Simulation summary

C<sub>17</sub>H<sub>11</sub>Br<sub>2</sub>NO<sub>2</sub> [No. 2] was studied in r²SCAN+rVV10, where its theoretical direct band gap equals 1.33 eV.
Within HSE06, Sc<sub>5</sub>RbSe<sub>8</sub> [No. 12] is found to have a theoretical direct band gap of 2.05 eV, a theoretical energy gap including spin-orbit interaction of 1.75 eV and a theoretical minimum direct band gap with spin-orbit coupling of 1.93 eV.
LaYS3 [P21/m] was studied in HSE06, where its theoretical direct band gap equals 1.70 eV and its theoretical energy gap including spin-orbit interaction equals 1.69 eV.
UThBa<sub>2</sub>S<sub>6</sub> [No. 14] was studied in HSE06, where its theoretical direct band gap equals 2.61 eV.
Rb4As3 [Cmcm] was studied in HSE06, where its theoretical direct band gap equals 0.71 eV.
Mn<sub>2</sub>CoO<sub>4</sub> [No. 76] was studied in HSE06, where its theoretical direct band gap equals 1.89 eV.
Within HSE06, C<sub>18</sub>H<sub>12</sub>N<sub>2</sub>O<sub>6</sub> [No. 2] is found to have a theoretical direct band gap of 3.09 eV and a theoretical energy gap including spin-orbit interaction of 2.99 eV.
K3SbSe4 [R3c] was studied in HSE06, where its theoretical direct band gap equals 2.39 eV, its theoretical energy gap including spin-orbit interaction equals 2.33 eV and its theoretical minimum direct band gap with spin-orbit coupling equals 2.33 eV.
Within r²SCAN+rVV10, C<sub>22</sub>H<sub>18</sub>Ag<sub>4</sub>N<sub>4</sub>O<sub>8</sub> [No. 2] is found to have a theoretical direct band gap of 1.92 eV.
Within HSE06, C<sub>8</sub>H<sub>15</sub>N<sub>3</sub>S [No. 2] is found to have a theoretical direct band gap of 4.24 eV and a theoretical energy gap including spin-orbit interaction of 4.16 eV.
Within HSE06, Ra<sub>2</sub>LiIO<sub>6</sub> [No. 225] is found to have a theoretical direct band gap of 4.00 eV, a theoretical energy gap including spin-orbit interaction of 4.00 eV and a theoretical minimum direct band gap with spin-orbit coupling of 4.00 eV.
La<sub>4</sub>N<sub>2</sub>S<sub>3</sub> [No. 58] was studied in HSE06, where its theoretical direct band gap equals 2.54 eV and its theoretical energy gap including spin-orbit interaction equals 1.93 eV.
C5H5BrN2 [P21/c] was studied in HSE06, where its theoretical direct band gap equals 4.16 eV and its theoretical energy gap including spin-orbit interaction equals 4.14 eV.
CoH<sub>10</sub>As<sub>4</sub>O<sub>16</sub> [No. 2] was studied in HSE06, where its theoretical direct band gap equals 4.25 eV.
Within HSE06, C18H22Cl4N6O4Pt [P-1] is found to have a theoretical direct band gap of 3.26 eV, a theoretical energy gap including spin-orbit interaction of 3.25 eV and a theoretical minimum direct band gap with spin-orbit coupling of 3.25 eV.
Ag2Se [P4/nmm] was studied in HSE06, where its theoretical direct band gap equals 2.10 eV and its theoretical energy gap including spin-orbit interaction equals 0.86 eV. In the lab, Ag2Se (P212121) shows a band gap of 0.08 eV (293 K). In the lab, Ag2Se (β, orthorhombic, P212121) shows a band gap of 0.15 eV (bulk).
UInRbBr<sub>6</sub> [No. 163] was studied in HSE06, where its theoretical direct band gap equals 2.55 eV.
C<sub>18</sub>H<sub>14</sub>BrN<sub>3</sub>O<sub>2</sub>S [No. 2] was studied in HSE06, where its theoretical direct band gap equals 3.16 eV and its theoretical energy gap including spin-orbit interaction equals 3.14 eV.
ordered KI<sub>0.75</sub>Cl<sub>0.25</sub> [No. 65] was studied in HSE06, where its theoretical direct band gap equals 4.86 eV, its theoretical energy gap including spin-orbit interaction equals 4.57 eV and its theoretical minimum direct band gap with spin-orbit coupling equals 4.57 eV.
Within HSE06, RuAgSr<sub>2</sub>O<sub>6</sub> [No. 146] is found to have a theoretical direct band gap of 0.83 eV.
Within HSE06, Mn<sub>5</sub>Li<sub>5</sub>O<sub>12</sub> [No. 12] is found to have a theoretical direct band gap of 2.28 eV.
Sn<sub>2</sub>GeF<sub>8</sub> [No. 12] was studied in HSE06, where its theoretical direct band gap equals 5.03 eV, its theoretical energy gap including spin-orbit interaction equals 4.90 eV and its theoretical minimum direct band gap with spin-orbit coupling equals 5.01 eV.
Within HSE06, TaNa<sub>5</sub>S<sub>4</sub>Cl<sub>2</sub> [No. 38] is found to have a theoretical direct band gap of 3.67 eV, a theoretical energy gap including spin-orbit interaction of 3.63 eV and a theoretical minimum direct band gap with spin-orbit coupling of 3.66 eV.
Within HSE06, ordered BBr<sub>0.5</sub>Cl<sub>2.5</sub> [No. 6] is found to have a theoretical direct band gap of 5.73 eV and a theoretical energy gap including spin-orbit interaction of 5.35 eV.
AlRuSc [No. 107] was studied in HSE06, where its theoretical direct band gap equals 0.95 eV, its theoretical energy gap including spin-orbit interaction equals 0.35 eV and its theoretical minimum direct band gap with spin-orbit coupling equals 0.90 eV.
Within HSE06, TiZnCs<sub>2</sub>Se<sub>4</sub> [No. 70] is found to have a theoretical direct band gap of 2.93 eV and a theoretical energy gap including spin-orbit interaction of 2.92 eV.
Ga<sub>2</sub>HgSrCl<sub>8</sub> [No. 148] was studied in r²SCAN+rVV10, where its theoretical direct band gap equals 3.08 eV and its theoretical energy gap including spin-orbit interaction equals 2.90 eV.
NaLiTi3O7 [Fmmm] was studied in HSE06, where its theoretical direct band gap equals 4.46 eV and its theoretical energy gap including spin-orbit interaction equals 4.30 eV.
Within GW (G0W0@r²SCAN), Gd2S3-type Y<sub>2</sub>O<sub>3</sub> is found to have a theoretical direct band gap of 4.82 eV, a quasiparticle residue at the top of the valence band of 0.77, a quasi-particle pole strength at the conduction band bottom of 0.83, a theoretical energy gap including spin-orbit interaction of 4.82 eV and a theoretical minimum direct band gap with spin-orbit coupling of 4.82 eV. Experiment gives Y2O3 (Ia-3) a band gap of 5.6 eV (approximate value).
NpK<sub>2</sub>RbF<sub>6</sub> [No. 14] was studied in HSE06, where its theoretical direct band gap equals 2.40 eV.
Within HSE06, SrMgSi2P4 [I-4] is found to have a theoretical direct band gap of 1.80 eV and a theoretical energy gap including spin-orbit interaction of 1.80 eV.
Within HSE06, In(NO3)3 [Cc] is found to have a theoretical direct band gap of 5.30 eV and a theoretical energy gap including spin-orbit interaction of 5.30 eV.